Calculated properties

DFT (r2SCAN) predicts that the V_Cu–N complex in CuAl$_2$ (copper dialuminide) (I4/mcm) (nitrogen with 4 Al in its first coordination shell) (remark: not checked against measurements) has a binding energy of interstitial N to the vacancy (positive if they attract, without zero-point energy) of 0.25 eV and a binding energy of interstitial N to the vacancy (positive if they attract, with zero-point energy) of 0.25 eV. PBEsol on rescaled r²SCAN geometries predicts that vacancy-trapped nitrogen in Ir (iridium) (Fm-3m) (nitrogen with 3 Ir in its first coordination shell) (remark: not checked against measurements) has a binding energy of interstitial N to the vacancy (positive if they attract, without zero-point energy) of 0.99 eV and a binding energy of interstitial N to the vacancy (positive if they attract, with zero-point energy from r2SCAN) of 1.03 eV. r²SCAN+rVV10 on rescaled r²SCAN geometries gives N trapped at a vacancy of Si in IrSi (Pnma) (N next to 4 Ir, host Ir displaced off the lattice sites) (remark: not checked against measurements) a binding energy of interstitial N to the vacancy (positive if they attract, without zero-point energy) of 1.11 eV and a binding energy of interstitial N to the vacancy (positive if they attract, with zero-point energy from r2SCAN) of 1.13 eV. PBEsol on rescaled r²SCAN geometries predicts that the V_Al–N complex in NiAl (nickel monoaluminide) (Pm-3m) (N with 2 Ni and 3 Al neighbors, one Ni having left its site to become an antisite on the Al sublattice) (remark: not checked against measurements; the lone vacancy reconstructs, with one Ni atom moved from its own site to a site of Al) has a binding energy of interstitial N to the vacancy (positive if they attract, without zero-point energy) of 1.08 eV and a binding energy of interstitial N to the vacancy (positive if they attract, with zero-point energy from r2SCAN) of 1.08 eV.